L12 Pd<sub>3</sub>Au, -2% isotropic strain within the (110) plane by PBE (remark: without LO-TO splitting) => top optical phonon 203 cm-1